Simulation summary

- amorphous Al5Co81Nb14 alloy: r2SCAN (remark: a learned potential made the glass) density 8.56 g cm⁻³